compound & case & functional & remark & adsorption energy before reaction (negative if bound) [eV] & reaction energy (from the separated reactants to the separated products) [eV] & reaction energy (from the separated reactants to the adsorbed products, before desorption) [eV] & desorption energy of the gaseous product [eV] \\
\hline
Cl-covered Si(001)-2×1, strained by +1.5% in its plane & reaction H2(g) + Cl* → H* + HCl(g) (exchange with a surface group; the two bonds swap partners) at a surface Si atom, 2.44 nm² cell & rev-vdW-DF2//r2SCAN+rVV10 & not checked against measurements & -0.04 & 0.78 & 0.65 & 0.13 \\